Compound & Symmetry & System & Theory & Remark & Formation energy [eV per atom] & observed \\
\hline
NbSeTe & R3m & - & r2SCAN+rVV10 & doubtful: it includes the strain energy of another functional's geometry & -0.72 & - \\
MgZn2O3 & Cmc21 & Cmc21 order with 44% unlike pairs & SevenNet-l3i5+D3(BJ) (machine-learned potential) & - & -1.87 & - \\
ordered Ge$_{0.5}$Sn$_{0.5}$O$_{2}$ & P2$_{1}$, #4 & - & LDA & doubtful: it includes the strain energy of another functional's geometry & -1.73 & - \\
KNbCl$_{6}$ (potassium hexachloroniobate(V)) & F$\bar{4}$3m, #216 & - & MS2 & doubtful: it includes the strain energy of another functional's geometry & -1.59 & - \\
Na$_{2}$HCl & P4/mbm, #127 & - & PET-OMAD-S (machine-learned potential) & - & -0.88 & - \\
ZrHfPtSe$_{6}$ & R3, #146 & - & PW91 & doubtful: it includes the strain energy of another functional's geometry & -0.97 & - \\
CSi2O6 & C222 & - & revPBE & doubtful: it includes the strain energy of another functional's geometry & -1.85 & - \\
Sn2PbSi & Pmm2 & - & TPSS & doubtful: it includes the strain energy of another functional's geometry & 0.28 & - \\
SrCaZr2O6 & Fm-3m & - & rSCAN & doubtful: it includes the strain energy of another functional's geometry & -3.53 & - \\
MgSiO$_{3}$ (magnesium metasilicate) & Cm, #8 & - & PBE+D3 & doubtful: it includes the strain energy of another functional's geometry & -2.58 & MgSiO3 (enstatite (orthorhombic), Pbca): formation enthalpy = -1546.8 kJ/mol (298.15 K) \\
BaRuBi$_{2}$ & I4/mmm, #139 & - & PBE & - & -0.28 & - \\
TlCuO & Pmmm & - & LDA & - & -0.53 & - \\
YP (yttrium(III) phosphide) & Fm$\bar{3}$m, #225 & - & revTPSS & doubtful: it includes the strain energy of another functional's geometry & -1.74 & formation enthalpy = -73.7 kcal/mol (NaCl type) \\
ZnInGaO$_{4}$ (IGZO) & R3m, #160 & - & r2SCAN & doubtful: it includes the strain energy of another functional's geometry & -1.87 & - \\
Pd2Pt2SeSTe2 & P3m1 & - & PET-OMat-S (machine-learned potential) & - & -0.20 & - \\
beta-gallium monoselenide & - & - & PBE+D3(BJ) & - & -0.56 & GaSe (phase not stated): formation enthalpy = -38 kcal/mol (298 K) \\
ZrSnO$_{4}$ & P$\bar{4}$m2, #115 & - & PBEsol & doubtful: it includes the strain energy of another functional's geometry & -2.52 & - \\
NbZrTi$_{2}$Si$_{8}$ & Amm2, #38 & - & PET-MAD-S 1.6 (machine-learned potential) & - & -0.55 & - \\
HfVSi$_{2}$ & Pmmm, #47 & - & PET-OMat-S (machine-learned potential) & - & -0.31 & - \\
SrPbZr$_{2}$O$_{6}$ & I$\bar{4}$2m, #121 & - & WC & - & -3.07 & - \\
ScIn$_{2}$B$_{3}$N$_{6}$ & P31m, #157 & - & MACE-MPA-0 (machine-learned potential) & - & -0.22 & - \\
CeB6 & Pm-3m & - & PBEsol & - & -0.50 & formation enthalpy = -81 kcal/mol (298 K) \\
ordered Ge$_{1.5}$Si$_{1.5}$C & P3m1, #156 & - & TPSS & doubtful: it includes the strain energy of another functional's geometry & 0.93 & - \\
MoZr$_{2}$Se$_{6}$ & C2/m, #12 & - & LDA & not the ground state; doubtful: it includes the strain energy of another functional's geometry & -1.00 & - \\
ordered PbS$_{0.75}$Te$_{0.25}$ & R$\bar{3}$m, #166 & - & r2SCAN+rVV10 & doubtful: it includes the strain energy of another functional's geometry & -0.67 & - \\
HfSnTi$_{2}$O$_{8}$ & P2, #3 & - & PBEsol & - & -2.90 & - \\
Nb$_{3}$MoSi$_{4}$ & Pm, #6 & - & MACE-MPA-0 (machine-learned potential) & - & -0.48 & - \\
Ni4N & P-43m & - & revPBE & doubtful: it includes the strain energy of another functional's geometry & 0.24 & - \\
PbSnO$_{3}$ (lead metastannate) & R32, #155 & - & MACE-MPA-0 (machine-learned potential) & - & -1.46 & - \\
CdBe4S3Se2 & R3m & - & PET-MAD-S 1.6 (machine-learned potential) & - & -0.98 & - \\
SrInBi & P6$_{3}$/mmc, #194 & - & PBEsol & doubtful: it includes the strain energy of another functional's geometry & -0.47 & - \\
TaSbSe5 & I4mm & - & r2SCAN & - & 0.03 & - \\